DFT results

We ran r²SCAN+rVV10 with HSE06 band edges on hexagonal niobium nitride (10-10)/uranium trioxide (100) (remark: this method failed a lab check: a barrier's change between two metals on one substrate) and found that its n-type Schottky barrier is 0.34 eV and its p-type Schottky barrier is 2.00 eV. We ran r²SCAN+rVV10 with HSE06 band edges on zirconium tritelluride (10-1)/cubic gallium nitride (110) (remark: this method failed a lab check: a barrier's change between two metals on one substrate) and found that its n-type Schottky barrier is 1.24 eV and its p-type Schottky barrier is 1.76 eV. We ran r²SCAN with hybrid band edges on TaYO4 on a silicon substrate (remark: a learned potential made the glass; this method failed its lab check) and found that its conduction band offset (insulator minus the semiconductor) is 1.166 eV and its valence band offset (barrier for holes from the semiconductor into the insulator) is 3.645 eV. When Rh(001) on La-ended La2SiO5(010) (X1 oxyorthosilicate structure) is calculated with r²SCAN+rVV10 with HSE06 band edges, the n-type Schottky barrier is 2.91 eV. When NbScO4 on a gallium nitride substrate is calculated with r²SCAN with hybrid band edges (remark: a learned potential made the glass; this method failed a lab check: barrier for electrons), the conduction band offset (insulator minus the semiconductor) is 1.151 eV. When Cd(0001) on SrMoO4(112) (scheelite structure) is calculated with r²SCAN+rVV10 with HSE06 band edges, the n-type Schottky barrier is 0.86 eV. We ran r²SCAN with HSE06 band edges on the cobalt aluminide–gallium antimonide (001) interface (remark: this method failed a lab check: a barrier's change between two contacts on one III–V crystal; this method failed a lab check: a barrier's change between two nitrides or other such compounds on Si or Ge) and found that its n-type Schottky barrier is 0.34 eV and its p-type Schottky barrier is 0.20 eV. When the Ti2Cu3–c-BN(110) interface is calculated with r²SCAN with HSE06 band edges (remark: this method failed its lab check), the n-type Schottky barrier is 3.25 eV and the p-type Schottky barrier is 2.53 eV. We ran r²SCAN with HSE06 band edges on the La4Rh3–diamond(110) interface (remark: this method failed its lab check) and found that its n-type Schottky barrier is 3.91 eV and its p-type Schottky barrier is 1.39 eV. We ran r²SCAN with HSE06 band edges on the Au2Ga–beryllium telluride (001) interface (remark: this method failed its lab check) and found that its n-type Schottky barrier is 1.69 eV and its p-type Schottky barrier is 0.72 eV. When P21/c MoO2(10-1) on P63mc AlN(11-20) is calculated with r²SCAN+rVV10 with HSE06 band edges (remark: this method failed a lab check: a barrier's change between two metals on one substrate), the n-type Schottky barrier is 3.49 eV and the p-type Schottky barrier is 2.16 eV. When the tantalum carbide–gallium nitride (000-1) interface is calculated with r²SCAN with HSE06 band edges (remark: this method failed its lab check), the n-type Schottky barrier is 0.84 eV and the p-type Schottky barrier is 2.32 eV. We ran r²SCAN with HSE06 band edges on NiSi on Si(001), with segregated Ag (remark: this method failed its lab check) and found that its n-type Schottky barrier is 0.55 eV and its p-type Schottky barrier is 0.57 eV. We ran r²SCAN+rVV10 with HSE06 band edges on bismuth iridate (100)/Ba2ZrS4(001) (remark: this method failed a lab check: a barrier's change between two metals on one substrate) and found that its n-type Schottky barrier is -0.08 eV and its p-type Schottky barrier is 1.44 eV. We ran r²SCAN+rVV10 with HSE06 band edges on ruthenium dioxide (110)/Ba2OTe(001) (remark: this method failed a lab check: a barrier's change between two metals on one substrate) and found that its n-type Schottky barrier is 1.66 eV and its p-type Schottky barrier is 0.76 eV. When the interface between cobalt(0001) and baddeleyite-structured hafnium oxide (001) is calculated with r²SCAN+rVV10 with HSE06 band edges, the n-type Schottky barrier is 1.85 eV. When the zirconium monoarsenide–6H-SiC(0001) interface is calculated with r²SCAN with HSE06 band edges (remark: this method failed its lab check), the n-type Schottky barrier is 1.04 eV and the p-type Schottky barrier is 1.87 eV. We ran r²SCAN with hybrid band edges on Sn0.9Zr0.1O2 on a molybdenum diselenide monolayer substrate (remark: a learned potential made the glass; this method failed its lab check) and found that its conduction band offset (insulator minus the semiconductor) is -1.547 eV and its valence band offset (barrier for holes from the semiconductor into the insulator) is 3.233 eV. We ran r²SCAN with HSE06 band edges on ZrGe2 on CdZnTe2(001) (remark: this method failed a lab check: a barrier's change between two contacts on one III–V crystal; this method failed a lab check: a barrier's change between two nitrides or other such compounds on Si or Ge) and found that its n-type Schottky barrier is 0.78 eV and its p-type Schottky barrier is 0.70 eV. We ran r²SCAN+rVV10 with HSE06 band edges on V3Ge(110)/lithium zinc nitride (110) (remark: this method failed a lab check: a barrier's change between two metals on one substrate) and found that its n-type Schottky barrier is 0.72 eV and its p-type Schottky barrier is 1.17 eV. When h-BN monolayer/lead(111) is calculated with r²SCAN+rVV10 with HSE06 band edges, the n-type Schottky barrier is 2.396 eV and the p-type Schottky barrier is 3.225 eV. When hafnium disilicide (010)/cubic boron nitride (100) is calculated with r²SCAN+rVV10 with HSE06 band edges (remark: this method failed a lab check: a barrier's change between two metals on one substrate), the n-type Schottky barrier is 4.15 eV and the p-type Schottky barrier is 1.65 eV. When LiTl(110)/aluminum antimonide (110) is calculated with r²SCAN+rVV10 with HSE06 band edges (remark: this method failed a lab check: a barrier's change between two metals on one substrate), the n-type Schottky barrier is 0.96 eV and the p-type Schottky barrier is 0.59 eV. We ran r2SCAN on cobalt substitution for nickel at the NiSi2(001)/Si(001) interface (1.69 × 10¹⁴ atoms per square centimeter) (remark: an idealized interface; this method failed its lab check) and found that its n-type Schottky barrier height is 0.24 eV and its valence-band Schottky barrier is 0.54 eV.